1. Fe(H₂PO₂)(H₂O)₅²⁺ (aq), octahedral, sextet, ligand bound by 1 O; ligand, in any protonation state: hypophosphite: ωB97M-V/SMD//B3LYP-D4 with no outer waters Wiberg bond order from Fe to the ligand's O 0.49, lowest Wiberg bond order from Fe to water 0.21, highest Wiberg bond order from Fe to water 0.27